{"compound": "TiBiFe2O6", "space_group": "R3, No. 146", "system": "-2.25% [11-20] uniaxial strain, lateral dimensions fixed", "method": "DFT-PBE", "remark": "doubtful: the cells may differ in a second way, such as a distortion that only some of them made, so their differences needn't come from the stated change", "electronic DOS in a window of about ±0.2 eV centered on the Fermi energy [states/eV per atom]": 0.627, "degree of spin polarisation around E_F [%]": 4.01, "largest atomic spin magnetic moment [μ_B]": 3.378, "energy difference ΔE with respect to the unstrained lattice [meV atom⁻¹]": 2.506, "axial stress under uniaxial loading (tensile positive) [GPa]": -5.467}
{"compound": "hexagonal hafnium diboride", "system": "+1.6% [0001] uniaxial strain, lateral dimensions fixed", "method": "optB88-vdW", "electronic DOS in a window of about ±0.2 eV centered on the Fermi energy [states/eV per atom]": 0.102, "energy difference ΔE with respect to the unstrained lattice [meV atom⁻¹]": 3.349, "axial stress under uniaxial loading (tensile positive) [GPa]": 6.668}
{"compound": "In4GaPAs4", "space_group": "I4mm", "method": "BLYP", "electronic DOS in a window of about ±0.2 eV centered on the Fermi energy [states/eV per atom]": 0.576}
{"compound": "NbMoPt6", "space_group": "P-6m2", "system": "on the lattice of NbMoCo6", "method": "r2SCAN+rVV10", "electronic DOS in a window of about ±0.2 eV centered on the Fermi energy [states/eV per atom]": 0.649}
{"compound": "CrPb", "space_group": "P63/mmc", "system": "on the lattice of CrSb", "method": "DFT (LDA)", "electronic DOS in a window of about ±0.2 eV centered on the Fermi energy [states/eV per atom]": 1.137, "average Fermi velocity [10⁵ m/s]": 2.760, "degree of spin polarisation around E_F [%]": -35.37, "largest atomic spin magnetic moment [μ_B]": 3.139}
{"compound": "TiWO5", "space_group": "Amm2, No. 38", "system": "under biaxial strain of +1.2% in the (010) plane", "method": "PBEsol+U", "electronic DOS in a window of about ±0.2 eV centered on the Fermi energy [states/eV per atom]": 0.088, "energy difference ΔE with respect to the unstrained lattice [meV atom⁻¹]": 5.393, "direction-averaged in-plane stress σ_ip (positive for tension) [GPa]": 5.399}
{"compound": "HfV", "space_group": "P-6m2, No. 187", "method": "LAK", "electronic DOS in a window of about ±0.2 eV centered on the Fermi energy [states/eV per atom]": 0.791, "average Fermi velocity [10⁵ m/s]": 2.880, "degree of spin polarisation around E_F [%]": 30.35, "largest atomic spin magnetic moment [μ_B]": 1.489}
{"compound": "D019 Ti3Sn", "space_group": "P63/mmc", "method": "DFT-PBE", "electronic DOS in a window of about ±0.2 eV centered on the Fermi energy [states/eV per atom]": 1.081}
{"compound": "HfTiGe2", "space_group": "Pmma, No. 51", "method": "DFT-PBE", "electronic DOS in a window of about ±0.2 eV centered on the Fermi energy [states/eV per atom]": 0.482}
{"compound": "WC-type niobium(III) nitride", "method": "SCAN", "electronic DOS in a window of about ±0.2 eV centered on the Fermi energy [states/eV per atom]": 0.088}
{"compound": "HfCo2", "space_group": "Fd-3m, No. 227", "method": "DFT (LDA)", "electronic DOS in a window of about ±0.2 eV centered on the Fermi energy [states/eV per atom]": 1.264}
{"compound": "CaAu2ZrSe4", "space_group": "I-4m2, No. 119", "method": "DFT-PBE", "electronic DOS in a window of about ±0.2 eV centered on the Fermi energy [states/eV per atom]": 0.304}
{"compound": "CdPbS2", "space_group": "P4/mmm, No. 123", "system": "pressurized to 4 GPa", "method": "PBEsol+D3(BJ)", "electronic DOS in a window of about ±0.2 eV centered on the Fermi energy [states/eV per atom]": 0.146}
{"compound": "elemental gallium-I", "system": "(100) in-plane biaxial strain of +1%, no out-of-plane cell relaxation", "method": "DFT-PBE", "electronic DOS in a window of about ±0.2 eV centered on the Fermi energy [states/eV per atom]": 0.228, "average Fermi velocity [10⁵ m/s]": 7.442}
{"compound": "AlB2-type ThAl2", "system": "-1.2% [0001] uniaxial strain", "method": "DFT (r2SCAN)", "electronic DOS in a window of about ±0.2 eV centered on the Fermi energy [states/eV per atom]": 0.213, "average Fermi velocity [10⁵ m/s]": 4.469, "energy difference ΔE with respect to the unstrained lattice [meV atom⁻¹]": 0.890, "axial stress under uniaxial loading (tensile positive) [GPa]": -0.902}
{"compound": "FePdCo2", "space_group": "I4/mmm, No. 139", "method": "DFT-PBEsol", "electronic DOS in a window of about ±0.2 eV centered on the Fermi energy [states/eV per atom]": 0.971, "average Fermi velocity [10⁵ m/s]": 3.211, "degree of spin polarisation around E_F [%]": -69.23, "largest atomic spin magnetic moment [μ_B]": 2.709}
{"compound": "W4CoNi", "space_group": "R-3m", "system": "at 9 GPa", "method": "DFT-PBE", "electronic DOS in a window of about ±0.2 eV centered on the Fermi energy [states/eV per atom]": 1.043, "degree of spin polarisation around E_F [%]": -5.53, "largest atomic spin magnetic moment [μ_B]": 0.578}
{"compound": "Hf5CN4", "space_group": "R-3m", "system": "-3.6% biaxial strain in the (0001) plane, other dimensions held", "method": "WC", "electronic DOS in a window of about ±0.2 eV centered on the Fermi energy [states/eV per atom]": 0.264}
{"compound": "FeCo3", "space_group": "Cmmm, No. 65", "system": "+0.75% [001] uniaxial strain", "method": "DFT-PBE", "electronic DOS in a window of about ±0.2 eV centered on the Fermi energy [states/eV per atom]": 0.994, "average Fermi velocity [10⁵ m/s]": 3.098, "degree of spin polarisation around E_F [%]": -67.01, "largest atomic spin magnetic moment [μ_B]": 2.498}
{"compound": "CoPd", "space_group": "P-6m2", "method": "DFT-PBEsol", "electronic DOS in a window of about ±0.2 eV centered on the Fermi energy [states/eV per atom]": 0.997, "average Fermi velocity [10⁵ m/s]": 3.440, "degree of spin polarisation around E_F [%]": -73.05, "largest atomic spin magnetic moment [μ_B]": 1.944, "experimental value": "CoPd (phase not stated): ordered moment 2 μB (for Co, neutron diffraction)"}
{"compound": "cubic vanadium(IV) carbide", "method": "DFT (LDA)", "electronic DOS in a window of about ±0.2 eV centered on the Fermi energy [states/eV per atom]": 0.540, "average Fermi velocity [10⁵ m/s]": 4.810}
{"compound": "TiCr3O6", "space_group": "R3, No. 146", "method": "DFT (LDA)", "electronic DOS in a window of about ±0.2 eV centered on the Fermi energy [states/eV per atom]": 0.418, "degree of spin polarisation around E_F [%]": -91.24, "largest atomic spin magnetic moment [μ_B]": 2.950}
{"compound": "CSi3", "space_group": "P3m1, No. 156", "method": "DFT (LDA)", "electronic DOS in a window of about ±0.2 eV centered on the Fermi energy [states/eV per atom]": 0.236, "average Fermi velocity [10⁵ m/s]": 5.510}
{"compound": "Ag2AuSn", "space_group": "Fm-3m, No. 225", "method": "DFT (LDA)", "electronic DOS in a window of about ±0.2 eV centered on the Fermi energy [states/eV per atom]": 0.269, "average Fermi velocity [10⁵ m/s]": 11.15}
{"compound": "PdAg7", "space_group": "Pmm2, No. 25", "method": "DFT-PBEsol", "electronic DOS in a window of about ±0.2 eV centered on the Fermi energy [states/eV per atom]": 0.295}
{"compound": "AgAu2", "space_group": "Immm", "method": "revPBE", "electronic DOS in a window of about ±0.2 eV centered on the Fermi energy [states/eV per atom]": 0.257, "average Fermi velocity [10⁵ m/s]": 12.34}
{"compound": "KLaSn2Se6", "space_group": "P4/mmm, No. 123", "system": "in the KLaSn2S6 lattice", "method": "PW91", "remark": "doubtful", "electronic DOS in a window of about ±0.2 eV centered on the Fermi energy [states/eV per atom]": 0.219}
{"compound": "Nb3Cr2N5", "space_group": "C2/m, No. 12", "method": "DFT (r2SCAN)", "electronic DOS in a window of about ±0.2 eV centered on the Fermi energy [states/eV per atom]": 0.382, "degree of spin polarisation around E_F [%]": 15.54, "largest atomic spin magnetic moment [μ_B]": 2.824}
{"compound": "MnPdNi6", "space_group": "P4/mmm, No. 123", "method": "DFT (LDA)", "electronic DOS in a window of about ±0.2 eV centered on the Fermi energy [states/eV per atom]": 1.770, "degree of spin polarisation around E_F [%]": -10.29, "largest atomic spin magnetic moment [μ_B]": 2.511}
{"compound": "LaIr3Si2", "space_group": "P6/mmm, No. 191", "system": "pressurized to 7.5 GPa", "method": "rev-vdW-DF2", "electronic DOS in a window of about ±0.2 eV centered on the Fermi energy [states/eV per atom]": 0.233}
{"compound": "2H-metallic silver", "system": "hexagonal close-packed starting structure", "method": "SCC-DFTB (tight binding)", "electronic DOS in a window of about ±0.2 eV centered on the Fermi energy [states/eV per atom]": 0.344, "average Fermi velocity [10⁵ m/s]": 11.48, "G_VRH [GPa]": 18.08, "VRH Young's modulus [GPa]": 51.35, "total energy with respect to the face-centered cubic phase [meV atom⁻¹]": 2.10, "polycrystalline Poisson's ratio ν (Hill average)": 0.420, "experimental value": "Ag (Fm-3m): shear modulus 28 GPa (single crystal), Young's modulus 75.8 GPa (298 K), Poisson's ratio 0.367 (293 K, isotropic aggregate)"}
{"compound": "Pt3Cd3Al2", "space_group": "Pmm2, No. 25", "method": "DFT-PBEsol", "electronic DOS in a window of about ±0.2 eV centered on the Fermi energy [states/eV per atom]": 0.316}